First-principles data

With vdW-DF2, we obtain for ordered VSe₀.₇₅S₁.₂₅ (Cm) a formation enthalpy of -0.86 eV atom⁻¹.
With TM, we obtain for La₄Au₃Ge (Pmm2) (remark: doubtful: it includes the strain energy of another functional's geometry) a formation enthalpy of -0.73 eV atom⁻¹.
Calculations on Cs₂VMnF₆ (Fm-3m) with HSE yield a formation enthalpy of -3.00 eV atom⁻¹.
With HSE, we obtain for CdZn₃S₃Te (Cm) a formation enthalpy of -0.75 eV atom⁻¹.
Calculations on AgScSe2 (I-42d) with HSE yield a formation enthalpy of -1.17 eV atom⁻¹.
Calculations on TaTiCo₆ (P4/mmm) with MACE-MPA-0 (machine-learned potential) yield a formation enthalpy of -0.25 eV atom⁻¹.
With vdW-DF-cx, we obtain for Sr2TlInBr2Cl4 (P1) (remark: doubtful: it relaxed to a cell whose proportions differ from the given one's by over 8%) a formation enthalpy of -2.05 eV atom⁻¹.
With GGA-PBEsol, we obtain for ScSbO₄ (C2/m) a formation enthalpy of -2.32 eV atom⁻¹.
With GGA-PBEsol, we obtain for Na₂AgAsSe₄ (I-4) a formation enthalpy of -0.44 eV atom⁻¹.
With OFR2, we obtain for ZrNiAuAl (P-6m2) (remark: doubtful: it includes the strain energy of another functional's geometry) a formation enthalpy of -0.62 eV atom⁻¹.
With HSE, we obtain for Cu₂ZrAs₂ (P-3m1) a formation enthalpy of -0.62 eV atom⁻¹.
Calculations on Al₆PSb₅ (Pmm2) with LDA (remark: doubtful: it includes the strain energy of another functional's geometry) yield a formation enthalpy of -0.24 eV atom⁻¹.
Calculations on vacancy-ordered double perovskite Cs₂HfBr₆ (Fm-3m) with LDA (remark: doubtful: it includes the strain energy of another functional's geometry) yield a formation enthalpy of -2.01 eV atom⁻¹. Experimentally, it has a formation enthalpy of -1793 kJ/mol (298 K).
Calculations on Li2SrGeS4 (I-42m) with r²SCAN yield a formation enthalpy of -1.46 eV atom⁻¹.
Calculations on Ge6SiC (P3m1) with PET-OMAD-S (machine-learned potential) yield a formation enthalpy of 0.31 eV atom⁻¹.
Calculations on W₂Ru₃Ir₃ (P-6m2) with GGA-PBEsol yield a formation enthalpy of -0.28 eV atom⁻¹.
With r²SCAN, we obtain for Ti₂Zr₂BiSb (Cmcm) a formation enthalpy of -0.38 eV atom⁻¹.
Calculations on FrCdCl₃ (Pm-3m) with GGA-PBEsol yield a formation enthalpy of -1.50 eV atom⁻¹.
With optB88-vdW, we obtain for Ba2Zn3Ga (Pmm2) (remark: doubtful: it includes the strain energy of another functional's geometry) a formation enthalpy of -0.33 eV atom⁻¹.
Calculations on Na2SnBr4 (Cmmm) with MS2 (remark: doubtful: it includes the strain energy of another functional's geometry) yield a formation enthalpy of -1.34 eV atom⁻¹.
With PET-OMAD-S (machine-learned potential), we obtain for ordered ZrIn₀.₅Al₀.₅ (Cmmm) a formation enthalpy of -0.41 eV atom⁻¹.
Calculations on Sc₂TiN₂ (Immm) with GGA-PBEsol yield a formation enthalpy of -1.62 eV atom⁻¹.
Calculations on LiMgTlF₄ (I4mm) with RPA@r²SCAN yield a formation enthalpy of -2.91 eV atom⁻¹.
Calculations on Sr₂CuZn (R3m) with rVV10 yield a formation enthalpy of -0.19 eV atom⁻¹.
Calculations on MgV₂Rh₃ (P4/mmm) with r²SCAN yield a formation enthalpy of -0.46 eV atom⁻¹.
With r²SCAN+D3(BJ), we obtain for CsLiSnBr₅Cl (P1) a formation enthalpy of -1.50 eV atom⁻¹.
With PET-MAD-S 1.6 (machine-learned potential), we obtain for RaCu₂Cl₆ (Immm) a formation enthalpy of -1.38 eV atom⁻¹.
Calculations on MgGe₂S₂Se (Immm) with r²SCAN yield a formation enthalpy of -0.59 eV atom⁻¹.
Calculations on Sn₂C₃ (I-4m2) with GGA-PBEsol yield a formation enthalpy of 1.20 eV atom⁻¹.
With HSE, we obtain for Cd₄MgBeSe₅Te (Cm) a formation enthalpy of -0.80 eV atom⁻¹.
With r²SCAN, we obtain for Pb₃GeO₆ (R-3) a formation enthalpy of -1.26 eV atom⁻¹.
With r²SCAN, we obtain for Ca₂AlGeP (P2₁/m) a formation enthalpy of -0.90 eV atom⁻¹.